DFT results

Compound; Symmetry; Functional; Resistivity times mean free path, ρλ (in the basal plane) [10⁻¹⁶ Ω m²]; Resistivity times mean free path, ρλ (along c) [10⁻¹⁶ Ω m²]; Poisson's ratio (Hill average); Longitudinal speed of sound in a polycrystal [km/s]; Transverse speed of sound in a polycrystal [km/s]; Elastic Debye temperature [K]
Y2LuGaN; P4/mmm; DFT-PBEsol; 21.56; 22.25; 0.205; 5.227; 3.184; 385.3